Computed values

According to DD-RSH-CAM, an interstitial phosphorus atom in aluminum nitride (remark: a lower state may be missing; an unsure finite-size correction; this method missed its lab check) has an E(5+/3+) - E_VBM of 1.85 eV and an E_CBM - E(5+/3+) of 4.55 eV.

At the DD-r2SCAN level, Cu on Si's site in 3C-SiC (space group F-43m) (in its lowest form at each charge) (remark: the spin is unsure; not checked against measurements) shows an acceptor ionization energy (0/-) of 1.54 eV, a pressure coefficient of the (0/-1) transition level relative to the valence band maximum of 3 meV/GPa and a rate of change with pressure of EC − ET for the (0/-1) level of -5 meV/GPa.

According to DD-r2SCAN, a missing zirconium atom in monoclinic zirconia (spin-polarized, total moment 0 μB at charge state -2 and 1 μB at charge state -3, not the lowest-energy structure but a metastable one at charge state -3) (remark: one charge is never the lowest (negative U)) has an E(2-/3-) - E_VBM of 2.53 eV and an E_CBM - E(2-/3-) of 3.48 eV.

According to hybrid DFT (HSE06), oxygen interstitial embedded in the layer of an unsupported 2H-MoS2 monolayer (remark: the same atoms are lower as another defect; such values missed their lab check) has an E(+/0) - E_VBM of -0.11 eV, a donor ionization energy (+/0) of 2.34 eV, a (+1/0) charge transition level relative to the vacuum level of -6.49 eV, an acceptor ionization energy (0/-) of 2.51 eV, an E_CBM - E(0/-) of -0.29 eV and a (0/-1) charge transition level relative to the vacuum level of -3.87 eV.